DFT results

When the reaction (CH3)2NNH2* → CH3N(CH2)NH2* + H* on Mo(110) precovered with 10.7 CO per nm² (1.12 nm² cell) is calculated with optB88-vdW//rev-vdW-DF2 (remark: the same calculation in rev-vdW-DF2 missed its lab check on clean surfaces' barriers; the barrier may be too high, as the path starts above the reactants' lowest state; any barrier to entering the layer is left out; further bonds break past the saddle), the apparent activation energy relative to the gas-phase reactant is 0.17 eV.
When the reaction N2H4* → 2 NH2* on Ru(0001) precovered with 5.9 CH3 per nm² (1.02 nm² cell) is calculated with r2SCAN+rVV10//rev-vdW-DF2 (remark: the same calculation in rev-vdW-DF2 missed its lab check on clean surfaces' barriers; any barrier to entering the layer is left out), the apparent activation energy relative to the gas-phase reactant is -1.04 eV.